First-principles data

Compound, Space group, System, Theory, V/N [Å³/atom]
Hf2Si5C4Ge3, R3m, at 1 GPa, DFT (PBEsol), 15.1